DFT results

At the SevenNet-0 (machine-learned potential) level, vanadium replacing niobium in Mg$_4$NbRh$_5$ (space group P4/mmm) (1 out of 4) shows a substitution energy of 0.41 eV. At the GGA-PBEsol level, carbon replacing nitrogen (site 1 of 2) in N$_3$OTi$_8$ (space group C2/m) (1 out of 9) shows a substitution energy of 2.19 eV. According to r²SCAN, tantalum replacing niobium in Nb$_2$SnTi (space group P4$_2$/mmc) (1 out of 16) has a substitution energy of 0.25 eV. According to MACE-MPA-0 (machine-learned potential), copper replacing manganese in As$_2$BaFeMn (space group I-4m2) (1 out of 5) has a substitution energy of 0.53 eV.